Zr2RuZn3 (R-3m), neutral Zn vacancy, 24-atom cell / HSE06 / average DOS within approximately ±0.4 eV of the Fermi level 0.683 states/eV per atom
CoCuSn4 (P4/mmm) / MS-PBEl / average DOS within approximately ±0.4 eV of the Fermi level 0.441 states/eV per atom
RuCo2Ni2Al5 (Amm2), (010) surface, 4.0 Å film / r2SCAN (remark: doubtful) / E_vac − EF 4.67 eV
HfAuAg (P4/nmm) / vdW-DF-cx / average DOS within approximately ±0.4 eV of the Fermi level 0.404 states/eV per atom
ordered InTe0.5Se0.5 (Cm), freestanding sheet, 2 layers / HSE06+D3 (remark: doubtful) / ionization energy 5.55 eV
YSeO3F (P2_1/m), O-site As (3-fold site), 8.33% As / PBEsol / theoretical max. energy gap near EF 1.507 eV / theoretical energy gap between occupied and unoccupied states 0.765 eV
Ni2Mo3O8 (P6_3mc), O-site H (next to 2 Mo and 2 Ni), 1 in 16 / r2SCAN+rVV10 / total magnetic moment per cell 7 Bohr magnetons
In4AsNSb2 (Pm) / HSE12 / theoretical energy gap 0.00 eV
HfRhNiZn (I-4m2), Zr substituting for Hf, 1 in 8 / TM / average DOS within approximately ±0.4 eV of the Fermi level 0.394 states/eV per atom
SrPtSb (P-6m2) / rev-vdW-DF2 (remark: doubtful: it includes the strain energy of another functional's geometry) / formation energy from the elements -0.87 eV/atom
ScSbSeTe2 (C2/m), neutral Se monovacancy (next to 6 Sc), 30-atom cell, from the pure elements / rVV10 (remark: doubtful: it relaxed to a cell whose proportions differ from the given one's by over 8%) / ΔEf 4.01 eV
PdPt4Te (Cm) / PBEsol / theoretical energy gap 0.00 eV